DFT results

Crystal, Space group, Case, Method, Remark, Result, observed
SnGe3Si, No. 8, "Vac_Si× (site 2 of 2), 30-atom cell, from the pure elements", HSE06 hybrid DFT, doubtful: it includes the strain energy of another functional's geometry, formation enthalpy 3.03 eV, -
NbNi2Sn, Fm-3m, "(110) surface, 13.0 Å film", r2SCAN meta-GGA, -, surface energy per unit area 1.42 J/m², -
NbPbF6, No. 225, "Bi_Nb, 1 in 4", DFT (PBEsol), -, density of states within about 0.4 eV of the Fermi energy 0.758 states/eV per atom, -
RhRu5, No. 187, "N_i×, 54-atom cell, Rh-rich", N12, doubtful: it includes the strain energy of another functional's geometry, formation enthalpy 1.98 eV, -
rutile RuO2, -, -, LAK, -, density of states within about 0.4 eV of the Fermi energy 0.558 states/eV per atom, -
Al2CuZr, No. 123, "Ga_Al, 1 in 16", optB88-vdW, doubtful: it includes the strain energy of another functional's geometry, substitution energy E_sub 0.00 eV, -
Pd4Ge4SeS3, No. 1, -, SCAN0, doubtful: it includes the strain energy of another functional's geometry, ΔE_mix vs. Pca21 PdGeS and Pca21 PdGeSe 7.434 meV atom⁻¹, -
W3TaSe8, No. 25, -, r2SCAN+D3(BJ), -, density of states within about 0.4 eV of the Fermi energy 0.265 states/eV per atom, -
CdAg2GeS4, No. 33, "Zn_Cd, 1 in 4", DFT (PBEsol), -, calculated maximum bandgap in the neighbourhood of the Fermi energy 0.775 eV; calculated energy separation between the highest filled and lowest empty states 0.775 eV, "undoped CdAg2GeS4 (orthorhombic, Pna2_1, Pna21): band gap = 2.32 eV"
Cu3La2Si, No. 194, -, PET-MAD-S 1.6 (machine-learned potential), -, Hill shear modulus 32.17 GPa; E_VRH 84.57 GPa; elastic modulus C11 115.3 GPa; elastic modulus C12 64.27 GPa; elastic modulus C13 52.19 GPa; elastic modulus C33 115.9 GPa, -
RhEuSi3(1 0 0) surface, No. 107, 8.3 Å film, r2SCAN meta-GGA, -, magnetic moment 1.36 Bohr magnetons per atom, -
TaMn4Rh, F-43m, "Ni substituting for Rh, 1 in 4", AM05, doubtful: it includes the strain energy of another functional's geometry, substitution energy E_sub 0.69 eV, -